Computed values

a mean-field microkinetic model on optB88-vdW//rev-vdW-DF2 (worse than guessing on published processes) predicts that tungsten thermal ALD on W(110) with W((CH3)3CN)2(N(CH3)2)2 in the first half-cycle and H2 in the second (doses: 10 Pa for 2 s then 100 Pa for 10 s, with 5 s purges) (remark: this model missed its lab check; the model has no sink for the precursor's carbon, so any that stays limits growth; no growth of W, with solid WC favoured; that may be false, as this functional puts deposition too far uphill) has a net W growth per cycle (200 °C) of 0.00 atoms/nm², a net W growth per cycle (300 °C) of 0.00 atoms/nm² and a net W growth per cycle (400 °C) of 0.00 atoms/nm².